Simulation summary

* β-ZrF4 (100) surface, ligand transfer F* + CH3COCl → Cl* + CH3COF, which hands Cl to a top Zr atom (originally bonded to 6 F), in-plane supercell area: 1.54 nm2: HSE06-D3(BJ)//r2SCAN+rVV10 (remark: r2SCAN+rVV10 missed its lab check on barriers; a higher saddle may lie on the way; a lower path may exist) activation energy Ea, referenced to the adsorbed state 0.94 eV, saddle-point energy relative to the separated reactants -0.24 eV, reverse barrier from an intermediate 0.12 eV, overall energy barrier, desorption included (largest energy rise from any state to any later state) 1.20 eV
* rhombohedral yttrium oxyfluoride, bromine on the oxygen site: HSE06 (remark: the carriers may be the host's own; this method missed its lab check on levels) free-to-bound emission linewidth at 300 K (hole capture in charge state 0) 0.69 eV
* SiH3Cl(ads) → SiH2Cl(ads) + H(ads) on WSi2(112) (tetragonal, Si termination, Cl precoverage 8.0 nm⁻²), periodic surface cell of 1.24 square nanometres: r2SCAN+rVV10//rev-vdW-DF2 (remark: the same calculation in rev-vdW-DF2 missed its lab check on clean surfaces' barriers; the layer has a lower arrangement that the search missed; the surface itself rearranges; the layer rearranges into a higher form than its reference, and a lower one may exist; may include a further rebuilding of the surface) transition-state energy referenced to the vapor-phase reactant 1.20 eV
* aqueous oxidation of the Ge-Ge bond of Ge(OGeH3)3-GeH3 (a cluster model of germanium under its native oxide) by HO2⁻, 3 additional explicit water molecules, 1 M etchant, stepwise oxidation, alternative to the lowest pathway found: ωB97M-V/C-PCM//B3LYP-D4 (remark: this method missed its lab check; rough, as a constrained structure stands in for a saddle; ωB97M-V's barriers for Ge and SiGe are far above those from measured etch rates) overall free-energy barrier ΔG‡ (25 °C, largest climb from the reactants or any earlier minimum) 76.9 kJ mol⁻¹
* clean TiO2(110) surface of rutile, reaction H2S → SH* + H* (dissociative adsorption), 1.15 nm² simulation cell: rev-vdW-DF2//r2SCAN+rVV10 (remark: r2SCAN+rVV10 missed its lab check on barriers; sensitive to the slab's thickness) Ea (relative to the adsorbed state) 0.14 eV, ΔETS with reactants at infinite separation as reference -0.59 eV, backward reaction barrier 0.27 eV
* monoclinic zirconia (No. 14), tantalum on the zirconium site paired with lanthanum on the zirconium site, charge -1, spin 1/2, about C1 symmetry, nucleus: O with 1 Zr at 2.02 Å, 1 Ta at 2.03 Å and 1 La at 2.41 Å, 2.03 Å from the atom with the most spin: HSE06 smallest-magnitude principal value of the ¹⁷O hyperfine tensor -0.05 MHz, principal component of A(¹⁷O) with the second-largest magnitude 7.44 MHz, ¹⁷O A-tensor eigenvalue of largest magnitude 8.42 MHz, core spin-polarisation contribution to A_iso(¹⁷O) 0.01 MHz
* bare θ-TaN(0001), ending in Ta, surface Ta atom (bonded to 3 N, and to 2 C and 2 O of the adsorbate; 0.1 Å above the adsorbate-free surface's top heavy atom) beside reacted Mo(CO)6 (split into C5MoO5 (on Ta) and CO (on Ta)), coverage 1.12 per nm²: PBEsol ΔSCF on r2SCAN+rVV10 geometries (remark: its lab check passed, but had no case like this; the surface is metastable, as it has a lower form; its calibration, in a metal, may not carry over; other products may be lower) binding energy of the Ta 4f7/2 photoemission line (zero at the Fermi level, calibrated using one measured line) 23.15 eV
* amorphous InGaZnO_x (In/Ga/Zn molar ratio 1/3/2), O atom (bonded to 1 In and 2 Ga; 2.86 Å from the defect) at an O vacancy (charge +2; the missing O was bonded to 2 Ga and 1 Zn; nearest metals Ga at 1.9 Å, Zn at 2.1 Å, Ga at 2.6 Å, Ga at 3.2 Å and Zn at 3.3 Å): HSE06 on r2SCAN geometries (remark: such values missed their lab check; a learned potential made the glass) nuclear quadrupole coupling constant C_Q of ¹⁷O 5.27 MHz
* Al4Sb3As (P-43m), Sc on Al's site, an ordered alloy, in the growth that favours it most, with chemical potentials relative to the elements of -2.02 eV for Sc and 0 eV for Al: r2SCAN+rVV10 with HSE06 band edges (remark: not checked against measurements) defect formation energy ΔHD,q (q = +1, EF = EV) 2.26 eV, defect formation energy ΔHD,q (q = 0, EF = EV) 1.59 eV, defect formation energy ΔHD,q (q = -1, EF = EV) 3.44 eV, formation energy (EF = Eg/2) 1.59 eV
* gaseous MoOCl(NEtMe), name: chloro(ethylmethylamido)oxomolybdenum: G0W0@ωB97X-D3(BJ)//ωB97X-D3(BJ) (remark: not checked against measurements; a ground state's spin is unsure) binding energy of the occupied level numbered 13 from the HOMO, degenerate sets counted once 13.2 eV, binding energy of the occupied level numbered 14 from the HOMO, degenerate sets counted once 13.3 eV, binding energy of the occupied level numbered 15 from the HOMO, degenerate sets counted once 13.4 eV, binding energy of the occupied level numbered 16 from the HOMO, degenerate sets counted once 14.2 eV, binding energy of the occupied level numbered 17 from the HOMO, degenerate sets counted once 15.2 eV, binding energy of the occupied level numbered 18 from the HOMO, degenerate sets counted once 16.0 eV
* hafnium nitride (HfN) (No. 225), unsupported nanowire of diameter 1.28 nm with its axis along [110], made, 36 atoms per unit cell, composition Hf18N18, T = 300 K, transport along the wire axis: PBEsol on rescaled r2SCAN geometries (remark: not checked against measurements; another spin state competes) G_ball (ΔEF = -0.2 eV) 6.91 G₀, G_ball (ΔEF = -0.1 eV) 7.58 G₀, G_ball (ΔEF = +0.1 eV) 7.02 G₀, G_ball (ΔEF = +0.2 eV) 6.44 G₀
* clean (001)-oriented monoclinic HfO2 surface, surface Hf atom (bonded to 4 O and H; 0.9 Å below the adsorbate-free surface's top heavy atom) beside intact adsorbed B2H6, areal coverage of 0.95 per square nanometer: r2SCAN ΔSCF on r2SCAN+rVV10 geometries (remark: its lab check passed, but had no case like this; the surface is metastable, as it has a lower form; at best metastable, as a reacted form is lower; a bond of the surface opens; less sure for a transition metal in a compound) ΔEB(Hf 4f7/2) relative to the substrate line 0.35 eV, initial-state Hf 4f7/2 chemical shift referenced to the substrate signal 0.16 eV, Hf 4f7/2 final-state shift vs. the substrate line 0.19 eV
* amorphous indium-gallium oxide (1:1 In:Ga), O atom (neighbours Ga at 1.96 Å (which has 4 O), Ga at 2.00 Å (4 O), In at 2.15 Å (5 O), In at 2.23 Å (6 O); 2.98 Å from the defect) at an O vacancy (charge +2; the missing O was bonded to 1 In and 2 Ga; nearest metals In at 2.2 Å, Ga at 2.4 Å, Ga at 2.8 Å, In at 2.9 Å and In at 3.4 Å), broadened by 1 eV, energy scale aligned to the experimental peak of ZnO: r2SCAN with half a core hole (remark: such values missed their lab check; a learned potential made the glass; includes a lasting rearrangement of the glass) O K-edge onset energy (σ = 0.25 Mb) 532.67 eV, intensity-weighted mean energy of the O K-edge absorption (528–548 eV) 538.80 eV, energy of the 1st of 3 peaks in the oxygen K-edge X-ray absorption spectrum 534.4 eV, position of the 2nd of 3 oxygen K-edge absorption peaks 536.9 eV, E_peak (O K-edge absorption, peak 3 of 3) 539.6 eV
* first transition state in the aqueous oxidation of the Ge-Se bond of GeH2(OH)-SeGeH3 (a cluster model of GeSe) by H2O2, 3 further explicit waters, etchant at 1 mol/L, multistep oxidation; at this point: Se-O forms, O-O breaks and 2 H transfers: ωB97M-V/SMD//B3LYP-D4 (remark: probably too high, as this functional overestimates saddles with a long O-O bond) Wiberg index of the scissile Ge–Se bond to the leaving group 0.88, central Ge atomic charge (IAO) 0.88 e, IAO charge q(Se) of the leaving atom -0.15 e
* [Y(C2H7O7P2)(H2O)6]²⁺(aq), square antiprismatic, singlet, ligand bound by 2 phosphoryl O, protonated at alcohol O and phosphoryl O ×3; ligand, in any protonation state: 1-hydroxyethane-1,1-diphosphonate: ωB97M-V/SMD//B3LYP-D4 with no outer waters lowest Y–O(P) Wiberg bond order 0.37, maximal Wiberg bond index from Y to a ligand phosphoryl O atom 0.44, lowest Y–OH2 Wiberg bond index 0.29, WBI_max(Y–OH₂) 0.31
* polar orthorhombic (Pca21) HfO2 with Ti on 12.5% of the cation sites, on a (111) polar-phase template at 0% epitaxial strain, in its own energetically favored orientation, one Hf28Ti4O64 quasirandom configuration: HSE06 on r2SCAN+rVV10 geometries (remark: not checked against measurements) calculated E_gap (counting any defect levels) 4.59 eV
* a (110) superlattice of perovskite BaTiO3 and BaZrO3, 2 and 2 cation planes in turn, stress-free, space group Pma2: PBEsol (remark: not checked against measurements) lowest zone-center optical phonon frequency of the 40-atom cell without LO-TO splitting 76 1/cm, highest long-wavelength optical phonon frequency (40-atom cell, no longitudinal-transverse splitting) 802 1/cm
* trinickel aluminide (Ni3Al) (No. 221), Cl_i diffusion, HCl and H2 partial pressures of 1 bar each, dilute-solution approximation, compound formation neglected: PBEsol + harmonic transition-state theory on rescaled r2SCAN geometries and vibrations (remark: not checked against measurements; run without spin, though r2SCAN would give the crystal moments; the small cell strains the interstitial, raising its energy; the small cell strains the saddle, raising its energy) base-10 logarithm of the permeability in atoms per meter per second at 100 °C -61.5, base-10 logarithm of the permeability in atoms per meter per second at 400 °C -26.3, base-10 logarithm of the permeability in atoms per meter per second at 800 °C -9.8
* the gas-phase protolysis Pt(acac)2 + CH3CH(CH3)OH → Pt(CH3CH(CH3)O)(acac) + Hacac, Hacac: acetylacetone (enol), acac: acetylacetonate: PBE0-D3(BJ)//ωB97X-D3(BJ) (remark: the same calculation in ωB97M-V missed its lab check on transition metals' reaction enthalpies; a species has a lower, rearranged form) ΔH of reaction at 298 K 150.6 kJ mol⁻¹
* gas-phase reaction Ta(CH3)3Cl2 + HCOOH → Ta(HCOO)(CH3)3Cl + HCl: ωB97M-V//ωB97X-D3(BJ) (remark: this method missed its lab check on activation energies; the saddle lies below the separated products) H(TS) − H(separated reactants) at 298 K on the singlet (S = 0) surface -4.3 kJ mol⁻¹
* ordered Hf0.5Zr0.5O2 (No. 7), sulfur on the oxygen site, polar orthorhombic phase, Hf and Zr in alternate (001) planes, charge +1, spin 1/2, on the O site with 2 Hf and 1 Zr at a mean 2.11 Å, about C1 symmetry, nucleus: Hf with 6 O at 2.03 to 2.25 Å and 1 S at 2.37 Å, 2.37 Å from the atom with the most spin: DD-PBE0 on HSE06 geometries (remark: this charge is never the stable one; the isotropic part lacks core polarization) ¹⁷⁷Hf isotropic hyperfine parameter a_iso -13.6 MHz, ¹⁷⁷Hf anisotropic hyperfine parameter b (A∥ = a + 2b) -0.68 MHz
* amorphous InGaZnO_x (In/Ga/Zn molar ratio 1/4/1), Ga atom (bonded to 5 O; 2.88 Å from the defect) at interstitial H (charge -1; as a hydroxyl; nearest metals Ga at 2.5 Å, Ga at 2.5 Å, Ga at 2.7 Å, Ga at 2.9 Å and Zn at 2.9 Å): HSE06 on r2SCAN geometries (remark: such values missed their lab check; a learned potential made the glass; metals trap two of the electrons, and in HSE06 such forms are almost never as stable as charge +1; includes a lasting rearrangement of the glass) ⁷¹Ga QCC (C_Q) 15.4 MHz
* amorphous indium-zinc oxide (1:1 In:Zn), O atom (bonded to 3 In; to 3 In and 1 Zn without the defect; 2.59 Å from the defect) at an O vacancy (charge +2; the missing O was bonded to 1 In and 2 Zn; nearest metals Zn at 2.1 Å, Zn at 2.1 Å, In at 2.5 Å, In at 3.4 Å and Zn at 3.5 Å): r2SCAN (remark: not checked against measurements; a learned potential made the glass; without the cell's charged background, about 0.2 eV higher per unit of positive charge; with the core hole its sign may differ) initial-state chemical shift of the O 1s binding energy from its mean in the defect-free film 0.00 eV, initial-state oxygen 1s core-electron binding energy minus that of the same atom without the defect -0.06 eV
* beta-gallium oxide, chlorine on the oxygen site paired with beryllium on the gallium site, most favourable atomic arrangement for each defect charge: HSE06 (remark: not checked against measurements) minimum principal component of the elastic dipole tensor for q = 0 (positive = expansive) -1.8 eV, intermediate eigenvalue of the elastic dipole tensor in charge state 0 (positive for lattice expansion) -1.8 eV, elastic dipole tensor, max. principal value (q = 0, > 0 for expansion) 8.2 eV